BeCa (#51) by PET-OMAD-S (machine-learned potential) (remark: doubtful: the cell and its end members may not have kept one structure) => mixing enthalpy (reference states: Be and Ca, both in space group P63/mmc) 343.0 meV atom⁻¹
Be<sub>3</sub>Ca (#194) by PET-OMAD-S (machine-learned potential) (remark: doubtful: the cell and its end members may not have kept one structure) => mixing enthalpy (reference states: Be and Ca, both in space group P63/mmc) 240.9 meV atom⁻¹